Computed values

Task: estimate the DFT (r2SCAN) result for YFe4Sn6 (space group I-42m).
Answer: magnetic moment per atom 0.84 μ_B/atom